Simulation summary

Formula  System  Theory  Remark  Electric quadrupole coupling constant C_Q of the O-17 nucleus [MHz]
glassy InGaZnO<sub>4</sub>  O atom (bonded to 3 In; 3.21 Å from the defect) at an O vacancy holding one H (charge -1; as H on metal; the missing O was bonded to 3 In and 1 Zn; nearest metals Zn at 1.6 Å, In at 2.0 Å, In at 2.3 Å, In at 2.5 Å and Ga at 3.6 Å)  LAK on r2SCAN geometries  such values missed their lab check; a learned potential made the glass; metals trap two of the electrons, and in HSE06 such forms are almost never as stable as charge +1  4.40
amorphous In-Ga-Zn-O (In:Ga:Zn = 1:2:1)  O atom (bonded to 3 In and 1 Ga at 1.92 to 2.28 Å), defect-free, quenched sample 1  LAK on r2SCAN geometries  such values missed their lab check; a learned potential made the glass  -2.54
amorphous In-Ga-Zn-O (In:Ga:Zn = 2:1:1)  O atom (bonded to 3 In and 1 Ga; 3.65 Å from the defect) at interstitial H (charge +1; as a hydroxyl; nearest metals In at 2.7 Å, In at 2.7 Å, In at 2.8 Å, In at 3.2 Å and Ga at 3.4 Å)  LAK on r2SCAN geometries  such values missed their lab check; a learned potential made the glass  1.93